## CH2C(CH)OH adsorbed on Ru(0001)
r²SCAN+rVV10//rev-vdW-DF2 results
remark: the same calculation in rev-vdW-DF2 missed its lab check
formation energy relative to CH4(g), H2O(g) and H2(g): 2.61 eV

## N2 interstitial in melt-quenched amorphous InGaZnO4 (quench rate: 3 K/ps), at a site beside a void where it rests at charge 0 as an N2 molecule, with N bonded to no metal, and N bonded to no metal, Fermi level at the conduction band minimum, against N2 gas
HSE06 (relaxed in HSE06) results
remark: a learned potential made the glass; not checked against measurements; without dispersion; one site in one model
formation energy in charge state 0: 1.41 eV

## Mo(cyclo[CCHCHCHCH]) adspecies on the (111) surface of molybdenum
r²SCAN+rVV10//rev-vdW-DF2 results
remark: the same calculation in rev-vdW-DF2 missed its lab check
energy of formation from Mo(s), CH4(g) and H2(g): 4.67 eV